Calculated properties

Within r2SCAN, orthorhombic CaSnS2 (space group Pmn2_1) is found to have a volume of 24.3 Å³ per atom. Within r²SCAN+U, perovskite Mn2CrSbO6 is found to have an elastic constant (C44) of 84.3 GPa, an elastic constant (C55) of 84.6 GPa, an elastic constant (C66) of 104 GPa, an elastic constant (C15) of 2.2 GPa, an elastic constant (C25) of -3.0 GPa and an elastic constant (C35) of 8.9 GPa. trigonal LaY3Pt8 (space group P3m1) was studied in r2SCAN, where its states at Fermi level with spin-orbit coupling equals 0.48 per eV per atom and its cohesive energy with spin-orbit coupling equals 5.86 eV/atom. Within r²SCAN with spin–orbit coupling, monoclinic Ba2MgGa2P4 (space group C2/m) is found to have a r2SCAN gap with the coupling of 0.54 eV. orthorhombic CaLaIrGa (space group Amm2) was studied in r2SCAN, where its interband ε2 (0.5 eV) equals 55, its interband ε2 (0.75 eV) equals 44, its interband ε2 (1 eV) equals 37, its interband ε2 (1.25 eV) equals 29, its interband ε2 (1.5 eV) equals 23 and its interband ε2 (2 eV) equals 20. CoMnN2 (space group I-42d) was studied in r2SCAN, where its electrons per atom (filled shells, Co 3d) equals 7.3, its band centre from the Fermi level (filled shells, Co 3d) equals -2.74 eV, its electrons per atom (filled shells, Mn 3d) equals 5.2, its band centre from the Fermi level (filled shells, Mn 3d) equals -3.64 eV, its electrons per atom (filled shells, N 2p) equals 4.2 and its band centre from the Fermi level (filled shells, N 2p) equals -5.07 eV. orthorhombic LaGaOS2 (space group Pca2_1) was studied in r2SCAN, where its bulk over shear modulus equals 1.65, its longitudinal sound speed equals 4.81 km/s, its transverse sound speed equals 2.78 km/s, its mean sound speed equals 3.09 km/s, its Debye temperature equals 338 K and its minimum lattice thermal conductivity equals 0.78 W/(m K). monoclinic SrCuMnTe3 (space group P2_1/m) was studied in r²SCAN+rVV10, where its resistivity times mean free path along worst axis equals 77.1 ×10⁻¹⁶ Ω m² and its spin polarisation of current equals 63 %.